Calculated properties

| compound | symmetry | case | theory | remark | calculated band gap Eg [eV] | measured |
|---|---|---|---|---|---|---|
| tetragonal Ga5Mn2Ti | I4/mmm, #139 | (100) face, d_slab = 5.7 Å | r2SCAN | - | 0.00 | - |
| SrLa5In4 | P4/mmm | (110) surface, 5.5 Å film | HSE06 | - | 0.00 | - |
| monoclinic PbCs2GeSb2 | Cm, #8 | - | BEEF-vdW | - | 0.34 | - |
| orthorhombic Cu2Tl2GeTe4 | Fmm2, #42 | (110) face, d_slab = 8.3 Å | HISS | - | 1.64 | - |
| tetragonal CoHfSi | P4/nmm, #129 | - | HSE06 | - | 0.00 | - |
| tetragonal MoOCl4 | I4, #79 | - | revTPSS | - | 1.33 | - |
| monoclinic ordered HfS0.5Te1.5 | C2/m, #12 | free-standing 2D crystal, 3-layer | HSE12 | doubtful | 0.32 | - |
| Sc3Rh | Pnma | (010) surface, 4.2 Å film | HSE06 | - | 0.00 | bulk Sc3Rh (phase not stated): band gap 0 eV (a metal, no gap) |
| MgS2 | Pa-3 | (110) surface, 8.6 Å film | HSE06 | - | 2.98 | - |
| rhombohedral SnPdSe2 | R-3m, #166 | (11-20) face, d_slab = 7.9 Å | SCAN+rVV10 | - | 0.00 | - |
| tetragonal RuCaP | P4/nmm, #129 | - | PBEsol | - | 0.00 | - |
| AgAu3Sn | C2/c | (001) surface, 9.7 Å film | r2SCAN | - | 0.00 | - |
| rhombohedral GaCu2NiSc4 | R-3m, #166 | (11-20) face, d_slab = 11.4 Å | r2SCAN-L | - | 0.00 | - |
| hexagonal Mo3KTe3 | P6_3/m, #176 | - | r2SCAN | - | 0.00 | - |
| LiCl2 | P-1 | (100) surface, 7.0 Å film | PBEsol | - | 2.96 | - |
| Ga6Ir4Y | - | (001) surface slab, around 9 Å in thickness, indices relative to the ordered structure's axes, outermost Ga exchanged for Cd | vdW-DF2 | - | 0.00 | - |